Compound; Symmetry; System; Functional; Remark; Result
L12 Pt3Ag; Pm-3m; vanadium dopant on a silver site, sublattice concentration 1/8; HSE06; -; DOS within ~0.4 eV of EF 0.689 states/eV per atom
Ti2TaNi2Al5; P4/mbm; -; PBEsol; -; formation enthalpy -0.42 eV per atom
ScPdSi; Pnma; (001) slab, 11.2 Å slab; HSE06; doubtful: it includes the strain energy of another functional's geometry; surface energy 1.95 J/m²
SnPtGe; F-43m; (110) slab, 4.4 Å slab; PBEsol; -; calculated band gap 0.00 eV
NaAlP2Se6; -; arsenic dopant on a phosphorus site (As_P) in a sheet, 25% As doping; r²SCAN; -; electron affinity 4.11 eV
Sc2In3GaN6; P3m1; germanium dopant on an indium site (Ge_In) (site 1 of 3), sublattice concentration 1/9; HSE06; -; "calculated widest DOS gap near the Fermi level EF 1.941 eV; calculated HOMO-LUMO energy gap ΔEHL 0.000 eV"
AgTl2VCl6; -; (10-10) film, about 12 Å thick (on the ordered crystal's own axes), with F for the outermost Cl; r²SCAN; -; electron affinity 4.51 eV
SrCaHgP2; Cmc21; -; MACE-MPA-0 (machine-learned potential); -; bulk elastic modulus 50 GPa
YScCS; R3m; silicon dopant on a carbon site (Si_C), sublattice concentration 1/13; PBEsol; -; DOS within ~0.4 eV of EF 0.174 states/eV per atom
RbCoF3 (rubidium cobalt fluoride); P4/mmm; copper dopant on a cobalt site (Cu_Co), sublattice concentration 1/6; r²SCAN; doubtful: the cells may be in different spin or electronic states, so their differences needn't come from the stated change; DOS within ~0.4 eV of EF 0.413 states/eV per atom
Ti4W4C5; R3m; -; r2SCAN+SOC; -; DOS within ~0.4 eV of EF 0.443 states/eV per atom
PuMn2Si2; I4/mmm; (100) surface, 7.6 Å film; PBEsol+SOC; -; work function φ 4.02 eV
BaPt2InSn; P-1; neutral Sn-on-In antisite, 30-atom cell, from the pure elements; PBEsol; -; energy of formation -0.38 eV
La9Al3N2; P-3m1; gallium dopant on an aluminum site (Ga_Al) (site 2 of 2), sublattice concentration 1/6; r²SCAN; -; "cell length a 7.176 Å; lattice parameter c 8.810 Å; average distance from the impurity site to the 12 nearest atoms 3.591 Å; volume change per atom -0.419 %"
Li6Be3SiGe2; Imm2; -; PBEsol; -; "aggregate shear-wave velocity VS 4.611 km s⁻¹; Debye temperature ΘD from the average sound velocity 656.4 K"
PrBi2O4I; P4/mmm; neutral vacancy on the iodine sublattice (V_I), 32-atom simulation cell; r²SCAN; -; "DOS within ~0.4 eV of EF 0.208 states/eV per atom; spin polarization ratio near the Fermi energy 65.60 %; net spin magnetic moment per cell 8.029 μ_B; maximum local spin moment 1.838 μ_B"
RbLiSnBr6; P312; -; PBEsol; -; average electron effective mass 0.69 m_0
NaLiZnO2; C2/m; (100) slab, 15.8 Å slab; HISS; -; electron affinity 1.39 eV
CaIr2GaSi; P4/nmm; (100) slab, 4.1 Å slab; PBEsol; -; calculated band gap 0.00 eV
CaAuInGa; C2/m; (100) slab, 10.4 Å slab; r²SCAN; doubtful; DOS within ~0.2 eV of EF 0.364 states/eV per atom
Mg2YCu9; C2/m; neutral vacancy on the magnesium sublattice (V_Mg), 36-atom simulation cell; r²SCAN; -; "average outward movement of the atoms coordinating the defect site -0.009 Å; largest atomic shift in the host crystal 0.162 Å"
AuAg; P-6m2; (11-20) slab, 7.1 Å slab; PET-MAD-S 1.6 (machine-learned potential); -; surface energy 1.07 J/m²
CsPbIrH6; P3m1; neutral Cs vacancy, 72-atom cell; LDA; -; "net spin magnetic moment per cell 0.955 μ_B; maximum local spin moment 0.185 μ_B"
Y3Au2Zn3; -; thin (010)-oriented layer, ~10 Å thick, indexed on the ordered crystal's axes; PBEsol; -; work function φ 3.24 eV